First-principles data

| Compound | Symmetry | Theory | Remark | Highest-frequency Γ mode without LO–TO splitting [1/cm] |
|---|---|---|---|---|
| ordered Cd$_{0.4}$Zn$_{0.6}$S$_{0.6}$Se$_{0.4}$ | R3m, no. 160 | Stillinger-Weber (force field) | without LO-TO splitting | 431 |
| ordered Ga$_{0.5}$Al$_{0.5}$Sb | Pmc2$_1$, no. 26 | DFT-PBEsol | without LO-TO splitting | 318 |
| NbSeSBr2 | P-1 | PET-OMat-S+D3(BJ) (machine-learned potential) | without LO-TO splitting | 467 |
| Hg$_2$AsI | R3m, no. 160 | DFT-PBEsol | without LO-TO splitting | 193 |
| PdNiSi | P3m1, no. 156 | SevenNet-0 (machine-learned potential) | without LO-TO splitting | 340 |
| ScV$_4$N$_5$ | P4/mmm, no. 123 | DFT-PBE | without LO-TO splitting | 745 |
| PtCuAl$_4$ | P4/mmm, no. 123 | EAM (force field) | without LO-TO splitting | 298 |
| iron palladium (FePd) | P$\bar{6}$m2, no. 187 | MEAM (force field) | without LO-TO splitting | 176 |
| ZrTaB$_2$ | R$\bar{3}$m, no. 166 | DFT-PBE | without LO-TO splitting | 617 |
| ordered In$_{0.5}$Ga$_{0.5}$Se | R3m, no. 160 | PBE+D3(BJ) | without LO-TO splitting | 268 |
| HfTa$_2$C$_3$ | P$\bar{3}$m1, no. 164 | MACE-MPA-0 (machine-learned potential) | without LO-TO splitting | 636 |
| GaAl$_3$N$_3$P | P3m1, no. 156 | DFT-PBE | without LO-TO splitting | 717 |
| GeSi3C3Sn | P3m1 | DFT-PBE | without LO-TO splitting | 784 |
| ordered Hf$_{0.5}$Ti$_{0.5}$MoC$_2$ | C2/m, no. 12 | DFT-PBE | without LO-TO splitting | 712 |
| InCu3O2 | R-3m | SevenNet-0 (machine-learned potential) | doubtful: it relaxed to a cell whose proportions differ from the given one's by over 8%; without LO-TO splitting | 572 |
| MnFeNi$_2$ | Pmmm, no. 47 | MEAM (force field) | without LO-TO splitting | 270 |